DFT results

| Formula | System | Theory | Remark | Lowest segregation energy, referenced to a substitutional site in bulk NiAl (negative values favour segregation) [eV] |
|---|---|---|---|---|
| Al-site Cu at the [1-10] symmetric tilt Σ3 (112) grain boundary in CsCl-type NiAl | one segregated atom for every 0.80 nm² of boundary | RPBE | not checked against measurements | -0.31 |